Formula, Symmetry, Case, expt., Theory, Remark, Result
RhRuCaC₂, No. 119, "(100) surface, 3.7 Å thick", -, DFT-PBEsol, -, surface energy per unit area 1.49 J/m^2
Mo₃VGe₅Si₃, No. 6, "neutral silicon-site vacancy (next to 2 Ge, 2 Mo and 2 V), 24-atom host supercell", -, HSE12s, -, "near-Fermi-level density of states (DOS, window half-width ≈ 0.4 eV) 0.351 states/eV per atom"
monoclinic Pt₃Si, -, "silicon-site manganese, substituted fraction x = 1/8", -, DFT-r2SCAN, -, substitutional energy 0.73 eV
CuPdRbF₅, No. 74, -, -, DFT-HSE06, -, "near-Fermi-level density of states (DOS, window half-width ≈ 0.4 eV) 0.000 states/eV per atom; maximum site-projected spin moment 0.862 μ_B"
Mg4CdZnSe6, P2/m, "neutral Se vacancy (site 4 of 4), 24-atom cell, from the pure elements", -, optPBE-vdW, doubtful: it includes the strain energy of another functional's geometry, energy of formation 3.64 eV
ordered In₀.₈Ga₀.₂P₀.₂Sb₀.₈, No. 8, "neutral antimony antisite on the indium site (site 1 of 4), 30-atom host supercell", -, DFT-HSE06, -, calculated widest band gap in the vicinity of the Fermi level 0.680 eV; calculated electronic gap between occupied and empty levels 0.680 eV
MgCN₂, No. 166, "(101̄0) surface, 4.7 Å thick", -, r²SCAN+rVV10, -, ionization potential 3.82 eV
TlK₂PO₄, No. 44, -, -, DFT-PBEsol, -, volume 17.1 Å³/atom
Ag₂ScY₃, No. 123, "(110) surface, 10.1 Å thick", -, DFT-r2SCAN, -, mean distance to the closest neighbouring atom 3.046 Å; slab thickness between the outermost nuclei 7.818 Å; shortest interatomic contact 3.001 Å
ScSe₂, No. 12, "(001) surface, 5.2 Å thick", -, HISS, -, electron affinity χ 3.76 eV
Pt₂Ti, No. 71, "(010) surface, 9.4 Å thick", -, HSE03+SOC, -, work function 4.55 eV
Ba5Ta4O15, P-3m1, "Cd substituting for Ta (3-fold site), 1 in 4", "undoped Ba5Ta4O15 (hexagonal layered perovskite, P-3m1): optical gap 3.97 eV (powder, 298 K, UV-vis diffuse reflectance)", DFT-HSE06, doubtful, calculated widest band gap in the vicinity of the Fermi level 2.088 eV